revTPSS gives Ba2Sr2Au2O (I4/mmm) (remark: doubtful: it includes the strain energy of another functional's geometry) an alloy formation enthalpy from the I4/mmm parent compounds Ba4Au2O and Sr4Au2O of 65.51 meV per atom.